Computed values

Formula & Space group & System & Method & Result \\
\hline
SnPbGe$_{4}$Si$_{10}$ & #38 & (010) biaxial strain, ε = +0.75% & PBEsol & computed VBM–CBM gap 0.2 eV \\
CuBGe$_{4}$N$_{4}$ & #215 & - & CAM-B3LYP & computed E$_{g}$ (direct) 4.544 eV \\